Computed values

Compound & Case & Functional & Remark & Change in adsorption energy from the clean surface (positive if weaker) [eV] \\
\hline
Mo(PhEt)2 adsorbed on Mo(110) precovered with 9.1 NH per nm² & 1.75 nm² cell, PhEt: ethylbenzene & RPBE//rev-vdW-DF2 & the same calculation in rev-vdW-DF2 missed its lab check on clean surfaces; the program warned about an electronic state; it binds differently on the clean surface & 0.30 \\
N$_{2}$H$_{4}$ adsorbed on the (0001) face of ruthenium with an existing adlayer of 1.9 acac/nm² & 1.59 nm² cell, acac: acetylacetonate & rev-vdW-DF2 & this method missed its lab check on clean surfaces; the clean surface's cell may differ in width & -0.54 \\